First-principles data

* PtYSi<sub>2</sub> in P2<sub>1</sub>/m: r²SCAN unit-cell parameter a 4.126 Å, unit-cell parameter b 4.155 Å, cell parameter along the c axis 8.678 Å
* gamma′-tetracobalt nitride, Zn substituting for Co (12-fold site), sublattice concentration 1/32: optB86b-vdW DOS within ~0.4 eV of E<sub>F</sub> 1.185 states/eV per atom, spin polarization around the Fermi energy -65.07 %, total spin magnetic moment of the cell 45.81 μB, largest local magnetic moment (spin contribution) 1.901 μB
* Ga<sub>4</sub>In<sub>3</sub>AsSb<sub>6</sub> in Cm, neutral In-on-Sb antisite (site 3 of 6), 42-site supercell: AM05 computed ε(lowest unoccupied) − ε(highest occupied) 0.000 eV
* AlAg<sub>8</sub> in I4/mmm: PBEsol DOS within ~0.4 eV of E<sub>F</sub> 0.281 states/eV per atom
* Cu<sub>4</sub>YP<sub>2</sub> in P4<sub>2</sub>/mnm, (001) face, 7.5 Å thick film: HSE06 (remark: doubtful: it includes the strain energy of another functional's geometry) γ<sub>surf</sub> 1.22 J/m^2
* Mo<sub>4</sub>STe<sub>7</sub> in P1, neutral Te monovacancy (site 7 of 7), 24-atom supercell, elemental reference states: r2SCAN+rVV10+SOC (remark: doubtful: it includes the strain energy of another functional's geometry) energy of formation 2.79 eV
* Al<sub>3</sub>GaCo<sub>3</sub> in R-3m: optB88-vdW DOS within ~0.4 eV of E<sub>F</sub> 0.535 states/eV per atom, spin polarization around the Fermi energy 8.23 %, largest local magnetic moment (spin contribution) 0.234 μB
* PtHfS<sub>2</sub>Se<sub>2</sub> in P3m1: r2SCAN0 computed largest eigenvalue gap in the neighborhood of the Fermi level 1.795 eV, computed ε(lowest unoccupied) − ε(highest occupied) 1.795 eV
* Ta4V5WC5 in P3m1: HSE06 DOS within ~0.4 eV of E<sub>F</sub> 0.300 states/eV per atom
* Al<sub>2</sub>CuLiSe<sub>4</sub> in I-42m: HSE06 computed largest eigenvalue gap in the neighborhood of the Fermi level 2.570 eV, computed ε(lowest unoccupied) − ε(highest occupied) 2.570 eV
* Sc2HfS4 in Cmmm, neutral S vacancy (4-fold site), 28-atom cell, from the pure elements: PBEsol energy of formation 4.09 eV
* BiSnTi<sub>4</sub>N<sub>2</sub> in P-6m2: r²SCAN DOS within ~0.4 eV of E<sub>F</sub> 0.568 states/eV per atom
* InAuTe<sub>2</sub>, neutral Au monovacancy in a sheet, 32-site supercell: PBEsol total spin magnetic moment of the cell 1 μB, largest local magnetic moment (spin contribution) 0.271 μB
* Zn<sub>2</sub>OSe in I-42d, As substituting for Se, sublattice concentration 1/8: PET-OMat-S+D3(BJ) (machine-learned potential) energy of substitution 1.91 eV
* Fe<sub>3</sub>MoHf<sub>2</sub> in R-3m, Cr substituting for Mo, sublattice concentration 1/4: PBEsol (remark: not the ground state) energy of substitution -0.09 eV
* Cu<sub>2</sub>NbZr<sub>3</sub> in P4/mmm, (101) face, 9.3 Å thick film: HSE06 computed band gap E<sub>g</sub> 0.00 eV